When Cu3TaSe2STe (Cm) is calculated with DFT (r2SCAN), the static dielectric constant is 7.2.
When the barium hafnium zirconium oxide Ba<sub>4</sub>Hf<sub>3</sub>ZrO<sub>12</sub> (P4/mmm) is calculated with DFT (PBEsol), the static dielectric constant is 57.1.